## Al2O3 (11-20) (space group R-3, rhombohedral), 4.8 Å thin film
HSE06@PBE results
ionization potential: 8.38 eV

## PaC2 (001) (space group I4/mmm, tetragonal), 6.1 Å thin film
r2SCAN+SOC results
electron work function: 4.01 eV